DFT results

CdGaAlTe$_{4}$ in I$\bar{4}$, (102) surface / r2SCAN+rVV10 / surface energy σ 0.5 J/m2
SrSc2S4 in Pnma, (100) surface / r²SCAN / surface energy σ 0.7 J/m2
Ta$_{2}$B in I4/mcm, (332) surface / r²SCAN / surface energy σ 3.4 J/m2
MnFePd$_{6}$ in P4/mmm, (001) surface / r²SCAN / surface energy σ 1.7 J/m2
Rb2B2Se7 in C2/c, (11-1) surface / r²SCAN / surface energy σ 0.1 J/m2
ScRh$_{3}$B in Pm$\bar{3}$m, (111) surface / r2SCAN+rVV10 / surface energy σ 2.6 J/m2
Na$_{2}$Zn$_{3}$F$_{8}$ in C2/m, (31$\bar{1}$) surface / r²SCAN / surface energy σ 0.4 J/m2
Zr$_{3}$TaO in Pm$\bar{3}$m, (310) surface / r²SCAN / surface energy σ 2.0 J/m2
kesterite Cu$_{2}$ZnGeTe$_{4}$, (102) surface / r2SCAN+rVV10 / surface energy σ 0.6 J/m2
Hg$_{2}$TeS in Cm, (310) surface / r2SCAN+rVV10 (remark: perhaps lowered by a distortion) / surface energy σ 0.3 J/m2
Li3W2N5 in I41, (101) surface / r²SCAN / surface energy σ 0.9 J/m2
Zr$_{3}$Si in P4$_{2}$/n, (211) surface / GGA-PBEsol / surface energy σ 2.1 J/m2
La$_{2}$Pt$_{3}$GaSi$_{4}$ in P$\bar{4}$m2, (201) surface / r²SCAN / surface energy σ 1.4 J/m2
KAg3Te2 in C2/m, (111) surface / r2SCAN+rVV10 / surface energy σ 0.4 J/m2
BiPdS in P2$_{1}$3, (201) surface / RPBE / surface energy σ 0.4 J/m2
LiLa(CO$_{3}$)$_{2}$ in C2/c, (10$\bar{1}$) surface / r²SCAN / surface energy σ 0.5 J/m2
Ag$_{5}$SbS$_{4}$ in Cmc2$_{1}$, (110) surface / r2SCAN+rVV10 / surface energy σ 0.6 J/m2
CuAuGa$_{2}$Te$_{2}$Se$_{2}$ in C2, (11$\bar{1}$) surface / r2SCAN+rVV10 / surface energy σ 0.4 J/m2
Na$_{2}$MgBr$_{4}$ in Pbam, (101) surface / r2SCAN+rVV10 / surface energy σ 0.3 J/m2
Sc$_{2}$SbS in Pnma, (111) surface / r²SCAN / surface energy σ 0.9 J/m2
C16 Zr$_{2}$Ni in I4/mcm, (211) surface, non-spin-polarized / r²SCAN / surface energy σ 1.9 J/m2
Ga$_{8}$Nb$_{7}$PO$_{32}$ in Cm, (110) surface / r²SCAN (remark: perhaps lowered by a distortion) / surface energy σ 0.9 J/m2
Ho5Si3C in P63/mcm, (10-11) surface / r²SCAN (remark: perhaps lowered by a distortion) / surface energy σ 1.2 J/m2
AgZnInSe$_{3}$ in I$\bar{4}$2d, (106) surface / r2SCAN+rVV10 / surface energy σ 0.5 J/m2
Li2BaMg(PO4)2 in P-3, (0001) surface / r²SCAN / surface energy σ 0.7 J/m2
Ca32Ti7MoN32 in P1, (1-10) surface / r²SCAN (remark: perhaps lowered by a distortion) / surface energy σ 0.9 J/m2
Mg3Hg12RuS16 in Fmm2, (100) surface / r2SCAN+rVV10 / surface energy σ 0.5 J/m2
CdIn$_{4}$As$_{4}$S in R3m, (10$\bar{1}$1) surface / r²SCAN / surface energy σ 0.8 J/m2
Cu$_{8}$Mg$_{4}$Ge$_{4}$NTe$_{15}$ in Cm, (100) surface / r²SCAN / surface energy σ 0.4 J/m2
Zr$_{2}$Fe$_{3}$Ge in P6$_{3}$/mmc, (10$\bar{1}$3) surface / r²SCAN / surface energy σ 2.2 J/m2
TlMg16Ga7P8N32 in Cm, (100) surface / r²SCAN / surface energy σ 1.6 J/m2
ZrPdSn in Pnma, (101) surface / r²SCAN / surface energy σ 1.5 J/m2